Simulation summary

## ordered Sn0.125Ge0.25Si0.625 (No. 111), neutral antisite Ge on the Si sublattice (GeSi) (next to 4 Si), 32-atom cell, from the pure elements
PBEsol results
formation energy: 0.0 eV

## (100)-oriented KH2MnPO5 surface (No. 31), 5.7 Å film
HSE06 results
remark: not the ground state
theoretical band gap: 4.2 eV

## TaSnPt2Se8 (No. 6), neutral Ta self-interstitial (Ta_i), 24-atom cell, from the pure elements
HSE06+D3(BJ) results
remark: doubtful: it includes the strain energy of another functional's geometry
formation energy: 0.2 eV

## MgCd6Se3Te4 (No. 160), neutral Te monovacancy (VTe) (site 2 of 4), 42-atom cell, from the pure elements
HSE06 results
formation energy: 2.8 eV

## Cu2ZnIn2Se2S3 (No. 8)
r²SCAN0 results
remark: doubtful: it includes the strain energy of another functional's geometry
energy of mixing from Cu2ZnIn2Se5 and Cu2ZnIn2S5 in the Cm structure: 7.407 meV/atom

## SrCa4Au2, (001) film, about 8 Å thick (on the ordered crystal's own axes), with Ba for the outermost Ca
PBEsol results
density of states within about 0.2 eV of the Fermi level: 0.848 states/eV per atom

## (11-20)-oriented Nb4AuSiC2 surface (No. 187), 4.8 Å film
HSE06 results
theoretical band gap: 0.0 eV

## Mg2Rh2Si (P4/mbm), neutral Rh vacancy, 40-atom cell, from the pure elements
PBEsol results
formation energy: 2.1 eV